DFT results

Ca2LaFe2GaO8 in Pm was studied in r²SCAN+U, where its average Bader charge of Ca equals 1.59 e, its average Bader charge of La equals 2.15 e, its average Bader charge of Fe equals 1.83 e, its average Bader charge of Ga equals 1.98 e and its average Bader charge of O equals -1.37 e.
Within r2SCAN meta-GGA, LaY2Ir7Cu2 in R-3m is found to have an average Bader charge of La of 1.64 e, an average Bader charge of Y of 1.77 e, an average Bader charge of Ir of -0.76 e and an average Bader charge of Cu of 0.08 e.